{"compound": "Cu3AgSi2Se6", "space_group": "P1", "method": "PET-OMat-S (machine-learned potential)", "shear modulus (Hill average) [GPa]": 22.97, "Young's modulus (Hill average) [GPa]": 61.02, "highest zone-centre vibration of the computed cell [cm⁻¹]": 422.5, "energy of mixing from Cu2SiSe3 and Ag2SiSe3 in the Cmc21 structure [meV/atom]": 7.133, "Poisson's ratio (Hill average)": 0.328, "longitudinal speed of sound in a polycrystal [km/s]": 4.176}
{"compound": "TiIrAl4", "space_group": "Cmmm", "method": "SevenNet-l3i5 (machine-learned potential)", "bulk modulus [GPa]": 107}
{"compound": "CrMoRu", "space_group": "Imma", "method": "GGA-PBEsol", "formation energy [eV/atom]": 0.2}
{"compound": "Nb2V3Fe", "space_group": "R-3m, rhombohedral", "system": "ε_biax = +3% in the (0001) plane, all other strains zero", "method": "HSE", "energy relative to the unstrained cell [meV/atom]": 35.96, "mean in-plane stress, positive in tension [GPa]": 12.70}
{"compound": "CuCd2GaTe4", "space_group": "I-4, tetragonal", "method": "LDA", "electron effective mass [m_e]": 0.04}
{"compound": "SnGe4SSe4", "space_group": "R3m, rhombohedral", "system": "uniaxial [0001] strain of -3%, laterally clamped", "method": "SevenNet-l3i5 (machine-learned potential)", "lowest optical phonon at the zone centre (negative if imaginary) [cm⁻¹]": 36.41}
{"compound": "Ga2PBi", "space_group": "P-4m2, tetragonal", "method": "GGA-PBEsol", "remark": "without LO-TO splitting", "highest zone-center phonon [cm-1]": 303}
{"compound": "ZrGe2", "space_group": "Fddd", "method": "HSE", "formation energy [eV/atom]": -0.6}
{"compound": "Rb2SrMgBi2", "space_group": "P-4m2", "method": "r²SCAN", "lowest optical phonon at the zone centre (negative if imaginary) [cm⁻¹]": 43.71}
{"compound": "RbNaZn2P2", "space_group": "P-3m1, trigonal", "method": "GGA-PBEsol", "remark": "doubtful", "static dielectric constant": 14}
{"compound": "Ba4Mg3ZnAl2", "space_group": "Cm", "method": "HSE", "volume [Å³/atom]": 34}
{"compound": "Ag3In", "space_group": "P63/mmc, hexagonal", "system": "using the Pd3In cell parameters", "method": "HSE", "density of states within about 0.2 eV of the Fermi level [states/eV per atom]": 0.258}
{"compound": "Au2CdSiS3Te", "space_group": "Cm, monoclinic", "method": "r²SCAN", "hole mass (harmonic mean over directions) [m_e]": 0.415}
{"compound": "B2 MnRh", "method": "LAK", "remark": "not the ground state", "density of states within about 0.4 eV of the Fermi level [states/eV per atom]": 0.886, "largest spin moment on one atom [μB]": 3.971, "measured": "MnRh (tetragonal CuAu (L1_0) type, P4/mmm): ordered moment = 2.3 μB (for Mn, 77 K, neutron diffraction)"}
{"compound": "LaAgSi", "space_group": "I-4m2, tetragonal", "method": "vdW-DF2", "formation energy [eV/atom]": -0.4}
{"compound": "Bi3O4Cl", "space_group": "P4/mmm, tetragonal", "method": "CAM-B3LYP", "calculated smallest direct gap [eV]": 5.321}
{"compound": "ordered Sc0.75Ga0.25N", "space_group": "Pmmm, orthorhombic", "method": "HSE", "calculated band gap [eV]": 1.6}
{"compound": "LaScZn4", "space_group": "P6/mmm, hexagonal", "method": "GGA-PBEsol", "density of states within about 0.2 eV of the Fermi level [states/eV per atom]": 0.963, "shear modulus (Hill average) [GPa]": 38.09, "Young's modulus (Hill average) [GPa]": 97.77, "elastic constant C11 [GPa]": 155.9, "elastic constant C12 [GPa]": 49.29, "elastic constant C13 [GPa]": 38.94}
{"compound": "ordered WGe0.5Si1.5", "space_group": "C2, monoclinic", "method": "LDA", "density of states within about 0.2 eV of the Fermi level [states/eV per atom]": 0.363}
{"compound": "ScRhCd4", "space_group": "F-43m, cubic", "method": "r²SCAN", "volume [Å³/atom]": 19}
{"compound": "KScSSe", "space_group": "P3m1, trigonal", "method": "HSE", "volume [Å³/atom]": 27}
{"compound": "downeyite (selenious anhydride)", "system": "biaxial ε_∥ = -1%, (001) plane", "method": "MACE-MPA-0+D3(BJ) (machine-learned potential)", "energy relative to the unstrained cell [meV/atom]": 0.642, "mean in-plane stress, positive in tension [GPa]": -0.721}
{"compound": "ordered In0.5Al0.5Te", "space_group": "C2/m, monoclinic", "method": "HSE", "remark": "without LO-TO splitting", "highest zone-center phonon [cm-1]": 359}
{"compound": "MgCuLa", "space_group": "P-62m, hexagonal", "method": "r²SCAN", "density [g/cm³]": 5.070, "mean distance to the nearest neighbour [Å]": 2.950, "lattice constant a [Å]": 7.628, "lattice constant c [Å]": 4.421, "mean distance from the La site to its 12 nearest neighbours [Å]": 3.269, "measured": "a = 7.725 Å (ZrNiAl type)"}
{"compound": "AgCuIn2Te4", "space_group": "I-42m, tetragonal", "system": "biaxial ε_∥ = -1%, (001) plane", "method": "N12", "lowest optical phonon at the zone centre (negative if imaginary) [cm⁻¹]": 40.06}
{"compound": "In2Ga2AlAs5", "space_group": "I-4m2, tetragonal", "system": "biaxial ε_∥ = -0.8%, (001) plane", "method": "r²SCANh+SOC", "volume [Å³/atom]": 25}
{"compound": "Sn2P2TeSe", "space_group": "Imm2", "method": "r²SCAN", "density of states within about 0.2 eV of the Fermi level [states/eV per atom]": 0.404}
{"compound": "KRb3H4Po4", "space_group": "Imm2, orthorhombic", "method": "GGA-PBEsol", "density of states within about 0.4 eV of the Fermi level [states/eV per atom]": 0.419}
{"compound": "Mg3AgCu2", "space_group": "P4/mmm", "method": "GGA-PBEsol", "resistivity times mean free path, ρλ (in the basal plane) [10⁻¹⁶ Ω m²]": 8.699, "resistivity times mean free path, ρλ (along c) [10⁻¹⁶ Ω m²]": 9.512, "Poisson's ratio (Hill average)": 0.317}
{"compound": "BaSrSn", "space_group": "F-43m, cubic", "method": "GGA-PBEsol", "shear modulus (Hill average) [GPa]": 11.84, "Young's modulus (Hill average) [GPa]": 30.55, "elastic constant C11 [GPa]": 46.41, "elastic constant C12 [GPa]": 13.09, "elastic constant C44 [GPa]": 9.40}
{"compound": "MgAuGaSe3", "space_group": "Cm", "method": "PET-MAD-S 1.6 (machine-learned potential)", "lowest optical phonon at the zone centre (negative if imaginary) [cm⁻¹]": 24.74}
{"compound": "In4Al4NAs7", "space_group": "R3m, rhombohedral", "system": "at 1 gigapascals", "method": "r²SCAN", "lowest optical phonon at the zone centre (negative if imaginary) [cm⁻¹]": 27.11}